Calculated properties

With PET-OMAD-S (machine-learned potential), we obtain for YScIn2N4(010) surface in No. 12 (thickness t = 5.0 Å) a surface formation energy of 2.15 J/m². Calculations on Ga3PAsSb(11-20) surface in No. 156 (thickness t = 6.1 Å) with PET-OMAD-S (machine-learned potential) yield a surface formation energy of 0.60 J/m². Calculations on Cd2SeTe(11-20) surface in No. 160 (thickness t = 9.1 Å) with MACE-MPA-0+D3(BJ) (machine-learned potential) yield a surface formation energy of 0.35 J/m². With DFT (PBEsol), we obtain for C38-type manganese aluminum germanide(100) surface (thickness t = 9.6 Å) a surface formation energy of 1.66 J/m². With MACE-MPA-0 (machine-learned potential), we obtain for ScGaN2(010) surface in No. 59 (thickness t = 6.7 Å) a surface formation energy of 0.90 J/m². Calculations on strontium hydride bromide(100) surface in No. 129 (thickness t = 12.5 Å) with r2SCAN meta-GGA yield a surface formation energy of 0.50 J/m². With DFT (PBE), we obtain for silver(001) surface in No. 225 (thickness t = 4.1 Å) (remark: doubtful: it includes the strain energy of another functional's geometry) a surface formation energy of 0.81 J/m². Experiment gives Ag (Fm-3m) a mean surface energy of 1.14 J/m² (crystal-vapour). With r2SCAN meta-GGA, we obtain for the (100) surface of Nb2W3Mo2 in C2/m (4.9 Å film) (remark: doubtful: it includes the strain energy of another functional's geometry) a surface formation energy of 3.23 J/m². Calculations on Li2PdGa(110) surface in No. 216 (thickness t = 6.4 Å) with DFT-LDA (remark: doubtful: it includes the strain energy of another functional's geometry) yield a surface formation energy of 1.11 J/m². With DFT (PBEsol), we obtain for YPtGa3(100) surface in No. 119 (thickness t = 8.1 Å) a surface formation energy of 1.34 J/m². Calculations on TiCoSi(001) surface in No. 62 (thickness t = 10.4 Å) with MACE-MPA-0 (machine-learned potential) yield a surface formation energy of 2.77 J/m². With SevenNet-0 (machine-learned potential), we obtain for the (001) surface of rock-salt SnAs in Fm-3m (11.4 Å film) a surface formation energy of 0.18 J/m². Calculations on WMo3(010) surface in No. 65 (thickness t = 11.1 Å) with r2SCAN meta-GGA (remark: doubtful: it includes the strain energy of another functional's geometry) yield a surface formation energy of 3.08 J/m². With r²SCAN+rVV10, we obtain for MgZnTe2(11-20) surface in No. 156 (thickness t = 6.7 Å) (remark: doubtful: it includes the strain energy of another functional's geometry) a surface formation energy of 0.41 J/m². Calculations on Al2NP(11-20) surface in No. 156 (thickness t = 7.0 Å) with r²SCAN+rVV10 yield a surface formation energy of 0.59 J/m². Calculations on silica(010) surface in No. 33 (thickness t = 14.2 Å) with PET-OMat-S+D3(BJ) (machine-learned potential) yield a surface formation energy of 2.07 J/m². As measured, SiO2 (amorphous) has a mean surface energy of 0.259 J/m² (296 K, surface in air, HF solution calorimetry). Calculations on B33 HfNi(001) surface in No. 63 (thickness t = 10.0 Å) with SevenNet-l3i5 (machine-learned potential) yield a surface formation energy of 1.50 J/m². With PBEsol+U, we obtain for Na3In2CoO6(010) surface in No. 12 (thickness t = 14.1 Å) (remark: doubtful: it includes the strain energy of another functional's geometry) a surface formation energy of 1.40 J/m². Calculations on WMo2C3(11-20) surface in No. 187 (thickness t = 8.6 Å) with r2SCAN meta-GGA yield a surface formation energy of 3.72 J/m². Calculations on the (0001) surface of Mg3Au in P63/mmc (8.6 Å film) with LDA+SOC (remark: doubtful: it includes the strain energy of another functional's geometry) yield a surface formation energy of 0.99 J/m². With DFT (PBEsol), we obtain for HfTiN(010) surface in No. 65 (thickness t = 7.5 Å) a surface formation energy of 2.82 J/m². With PET-OMAD-S (machine-learned potential), we obtain for titanium monosilicide(110) surface in No. 225 (thickness t = 8.9 Å) a surface formation energy of 2.09 J/m². With DFT-LDA, we obtain for PtNiSi(110) surface in No. 216 (thickness t = 5.8 Å) (remark: doubtful: it includes the strain energy of another functional's geometry) a surface formation energy of 2.00 J/m². With WC, we obtain for PtNiGe2(100) surface in No. 31 (thickness t = 5.4 Å) (remark: doubtful: it includes the strain energy of another functional's geometry) a surface formation energy of 1.61 J/m².